{"formula": "alpha-cristobalite SiO2 (101) surface carrying 4.9 × 10¹⁴ NH2/cm²", "case": "band of the antisymmetric Si-C stretch of CH3 bonded to Si (mixed with the symmetric Si-N stretch of NH bonded to two Si; the higher in wavenumber of 2 such; one mode per cell) at the reacting site after the step N-H* + SiMe3(NMe2) → N-SiMe3* + HNMe2, A_cell = 1.6 nm²", "xc": "rev-vdW-DF2", "remark": "such values missed their lab check in r2SCAN+rVV10; one of several forms of this termination; the product may have lower forms", "harm. freq. [cm⁻¹]": 706}